Computed values

When an O monovacancy near the interface of SnO(001) capped with amorphous Al₂O₃ (6.0 Å into the amorphous Al2O3 from interface 1, total charge 0, reaction: the O vacancy + H2 → 2 H on its cations) is calculated with r2SCAN+rVV10 + harmonic transition-state theory (remark: one path at one site in one model; only H's modes are counted; no tunnelling; not checked against measurements), the forward H/D kinetic isotope effect at 125 °C is 1.5, the forward H/D kinetic isotope effect at 400 °C is 1.6, the hydrogen/deuterium rate ratio of the back reaction at 125 °C is 1.4 and the hydrogen/deuterium rate ratio of the back reaction at 400 °C is 1.3.
When an O3≡Si• dangling bond near the SiO₂/Si₀.₇₅Ge₀.₂₅(110) interface, with the Si₀.₇₅Ge₀.₂₅ pseudomorphically strained to Si (4.3 Å into the amorphous SiO2 from interface 2, total charge 0, reaction: Si-Cl + H2O → Si-OH + HCl) is calculated with r2SCAN + harmonic transition-state theory (remark: one path at one site in one model; an end point may not be fully relaxed; only H's modes are counted, with one too many at the saddle; no tunnelling; not checked against measurements), the forward H/D kinetic isotope effect at 125 °C is 1.3, the forward H/D kinetic isotope effect at 400 °C is 1.2, the hydrogen/deuterium rate ratio of the back reaction at 125 °C is 0.6 and the hydrogen/deuterium rate ratio of the back reaction at 400 °C is 0.8.
When nitrogen vacancy near the a-Al₂O₃/a-Si₃N₄ interface (0.3 Å into the amorphous Si3N4 from interface 1, total charge +1, reaction: among the atoms of the N vacancy + H2, a step that breaks Si-Si, Al-O, Al-O and H-H and forms Si-H, Si-H, Al-O and Al-H) is calculated with r2SCAN + harmonic transition-state theory (remark: one path at one site in one model; a more direct path may be much lower; only H's modes are counted; no tunnelling; not checked against measurements), the forward H/D kinetic isotope effect at 125 °C is 2.3, the forward H/D kinetic isotope effect at 400 °C is 2.1, the hydrogen/deuterium rate ratio of the back reaction at 125 °C is 2.0 and the hydrogen/deuterium rate ratio of the back reaction at 400 °C is 1.7.
We ran r2SCAN + harmonic transition-state theory on a regular Ge-O bond near the interface of Al2O3 on Ge(001) (0.1 Å into the amorphous Al2O3 from interface 1, the upper (001) face of Ge against Al2O3, total charge 0, reaction: Ge-O + H2 → Ge-H + H-O) (remark: one path at one site in one model; only H's modes are counted; no tunnelling; not checked against measurements) and found that its forward H/D kinetic isotope effect at 125 °C is 1.5, its forward H/D kinetic isotope effect at 400 °C is 1.6, its hydrogen/deuterium rate ratio of the back reaction at 125 °C is 2.2 and its hydrogen/deuterium rate ratio of the back reaction at 400 °C is 1.6.